Calculated properties

Compound & Space group & Functional & Remark & Energy of mixing from Ba4AsSe2I and Sr4AsSe2I in the P2/m structure [meV/atom] \\
\hline
BaSr3AsSe2I & Pm & MS2 & doubtful: it includes the strain energy of another functional's geometry & 8.327 \\